Calculated properties

amorphous HfO$_2$ with 6.7 OH per 100 Å² of surface, reaction AsH3 → AsH2* + H*, 1.19 nm² surface unit cell
functional: ωB97M-V//r2SCAN+rVV10
remark: r2SCAN+rVV10 missed its lab check on barriers; one patch of a glass that a learned potential made
activation energy E$_a$ referenced to the adsorbed state: 2.19 eV
transition-state level, with the zero of energy at the separated reactants: 1.60 eV

gas-phase dissociation Co(tmeda)⁻ (in loosely held pieces) → Co⁻ + tmeda, tmeda: tetramethylethylenediamine
functional: ωB97M-V//ωB97X-D3(BJ)
remark: not checked against measurements
0 K dissociation energy: 0.24 eV

amorphous Si$_3$N$_4$ with 4.3 NH$_2$ and 4.3 NH per 100 Å² of surface, reaction N-H* + HfCl4 → N-HfCl3* + HCl at a full inhibitor layer of butylamine (bound by BuNH2 → C4H11N*; 1.7 per nm²), 1.16 nm² surface unit cell
functional: r2SCAN+rVV10
remark: not checked against measurements; its edge-sharing tetrahedra may be unusually reactive; one patch of a glass that a learned potential made; the slab has a lower form
reaction energy from the separated reactants to the separated products: -1.22 eV

H_i in the Mo(110)-electrode/amorphous Al$_2$O$_3$/Mo(110)-electrode stack with 6.2 nm⁻² of excess O, 1.1 angstrom from the electrode's outer atomic plane at interface no. 1, 8.9×10¹³ per square centimetre
functional: HSE06
remark: one site in one model
Bader charge transfer from defect to electrode, in electrons gained by the electrode: -0.43
Bader partial charge of H: -0.48 e

Cu self-diffusion along the Σ27 (115)[1-10] symmetric tilt grain boundary in fcc Cu
functional: r2SCAN
remark: this method missed its lab check
Cu vacancy formation energy: 0.86 eV
SIA formation energy of Cu: 1.44 eV

bare Mo(110), surface Mo atom (bonded to 10 Mo, and to Cl and Ti of the adsorbate; 0.1 Å below the adsorbate-free surface's top heavy atom; one of 2 alike) beside intact adsorbed TiCl4, coverage 0.89 per nm²
functional: r2SCAN ΔSCF on r2SCAN+rVV10 geometries
remark: its lab check passed, but had no case like this; partly dissociated, with a bond stretched by over 18%; at best metastable, as a reacted form is lower
Mo 3d5/2 BE (vs. E$_F$, one-point calibration to experiment): 227.53 eV
Mo 3d5/2 BE shift from the substrate signal: -0.37 eV
initial-state contribution to the Mo 3d5/2 core-level shift relative to the substrate peak: -0.33 eV
final-state contribution to the Mo 3d5/2 core-level shift relative to the substrate peak: -0.04 eV

gas-phase reaction CH3CH(OH)CH2NCH2 → CH3CHOH + CH2NCH2
functional: a collision-limit estimate on ωB97M(2)//PBE0-D3(BJ) with Lindemann falloff
remark: not checked against measurements
upper bound on the rate constant as log10(k/s⁻¹), 300 °C, 100 Pa N$_2$: -9.5

Si-doped wurtzite Al$_{0.75}$Sc$_{0.25}$N with Si on 6.25% of cation sites and charge-compensating vacancies on 2.08% of cation sites, (0001) film, -3% epitaxial strain, one Al$_{32}$Sc$_{12}$Si$_3$N$_{48}$ SQS supercell, single-domain state
functional: r2SCAN+rVV10
remark: not checked against measurements
elastic constant C$_{11}$: 355 GPa
elastic constant C$_{12}$: 174 GPa
elastic constant C$_{13}$: 125 GPa
elastic constant C$_{33}$: 315 GPa
elastic constant C$_{44}$: 79 GPa